Task: estimate the r²SCAN+D4 result for chlorine nitrate (space group P2₁2₁2₁, #19).
Answer: magnetic moment per atom 0.0 μB per atom

Task: estimate the r²SCANh result for CdS₃Zn₂ (space group Cmc2₁, #36).
Answer: magnetic moment per atom 0.0 μB per atom

Q: What does PBEsol give for Bi₂Ga₂Tb₅ (space group Cmce, #64) (remark: 4f moments left out)?
A: The magnetic moment per atom is 0.0 μB per atom.

Q: What does r²SCAN give for CIrV₂ (space group P6₃/mmc, #194)?
A: The magnetic moment per atom is 0.0 μB per atom.